DFT results

Compound; Symmetry; Functional; Remark; ΔE_mix vs. Pmc21 WO₂Cl₂ and Pmc21 MoO₂Cl₂ [meV atom⁻¹]
Cl₄MoO₄W; Pm; SevenNet-l3i5 (machine-learned potential); doubtful: it includes the strain energy of another functional's geometry; 4.096